Computed values

harmonic transition-state theory on RPBE//rev-vdW-DF2 run on H-transfer step from adsorbed CHCCHC to the Ru(10-15) surface, CHCCHC* → CCHCC* + H* finished: log10 of the forward rate constant in s⁻¹ (200 °C) = 6.1, log10 of the forward rate constant in s⁻¹ (300 °C) = 7.5, log10 of the forward rate constant in s⁻¹ (400 °C) = 8.4, log10 of the backward rate constant in s⁻¹ (300 °C, per site at unit coverages) = 5.8
harmonic transition-state theory on optB88-vdW//rev-vdW-DF2 run on F-transfer step from adsorbed SiH₂F₂ to the Mo(111) surface, SiH₂F₂* → SiH₂F* + F* (remark: the same calculation in rev-vdW-DF2 missed its lab check on barriers; it probably has a faster way to split) finished: log10 of the forward rate constant in s⁻¹ (200 °C) = 11.3, log10 of the forward rate constant in s⁻¹ (300 °C) = 11.6, log10 of the forward rate constant in s⁻¹ (400 °C) = 11.8, log10 of the backward rate constant in s⁻¹ (300 °C, per site at unit coverages) = 2.7, log10 of the reaction probability per collision from the gas (300 °C) = 0.0